First-principles data

When N on C's site with added H near the interface of nitrided SiO2 on the polar faces of 4H-SiC (1.4 Å into the 4H-SiC from interface 1, the Si face, (0001), of 4H-SiC against nitrided SiO2) is calculated with HSE06 (remark: one site in one model; not checked against measurements), the binding energy (positive if bound) relative to a free H atom (charge 0 before and after) is 2.33 eV, the binding energy (positive if bound) relative to a free H atom (charge -1 before and after) is 2.02 eV and the binding energy (positive if bound) relative to a free H atom (Fermi level at the CBM of 4H-SiC) is 2.07 eV.